First-principles data

tetragonal WO3 (P4/ncc), iron substituting for tungsten, 1 out of 8 by r2SCAN+rVV10 (remark: doubtful: the cell isn't fully relaxed) → total spin moment ms of the cell 4 μ_B, highest spin magnetic moment among all atomic sites 1.977 μ_B
In4P2AsSb (P3m1), Zn substituting for In (next to 3 P and 1 Sb), 1 in 16 by PBEsol (remark: doubtful: the moment doesn't fit the electron count, so bands are partly filled on this k-mesh) → total spin moment ms of the cell 0.628 μ_B, highest spin magnetic moment among all atomic sites 0.077 μ_B
tetragonal CuPN2 (I-42d), molybdenum substituting for phosphorus, 25% Mo-doped by PBEsol → total spin moment ms of the cell 0.910 μ_B
rhombohedral SnMn2ZnO6 (R3), neutral manganese antisite on the tin site, 40 atoms per supercell by r2SCAN+rVV10 → total spin moment ms of the cell 35 μ_B, highest spin magnetic moment among all atomic sites 4.122 μ_B
MgFeAlO4 (Imma), Cl substituting for O (next to 2 Al, 1 Fe and 1 Mg), 1 in 16 by r²SCAN (remark: doubtful) → total spin moment ms of the cell 0.092 μ_B, highest spin magnetic moment among all atomic sites 4.053 μ_B
Ca2VO3 (C2/m), Cr substituting for V, 1 in 8 by r²SCAN → total spin moment ms of the cell 1 μ_B, highest spin magnetic moment among all atomic sites 3.325 μ_B
Cr2Ag2SbS6 (C2/m), Mn substituting for Cr, 1 in 6 by r2SCAN+rVV10 → total spin moment ms of the cell 16 μ_B, highest spin magnetic moment among all atomic sites 3.689 μ_B
chalcopyrite AgInS2 (I-42d), V substituting for Ag, 1 in 8 by LDA (remark: doubtful: the moment doesn't fit the electron count, so bands are partly filled on this k-mesh) → total spin moment ms of the cell 3.185 μ_B, highest spin magnetic moment among all atomic sites 2.994 μ_B